Computed values

ZnFeO2 (Amm2) was studied in spin-polarised G0W0 from HSE06 (with r2SCAN+U's spin-orbit coupling added), where its splitting of the conduction edge between the spins by G0W0 from HSE06 with spin-orbit coupling equals 0.00 eV, its band gap by G0W0 from HSE06 with spin-orbit coupling equals 1.25 eV and its margin from the conduction edge up to the lowest empty d level by G0W0 from HSE06 with spin-orbit coupling equals 3.19 eV.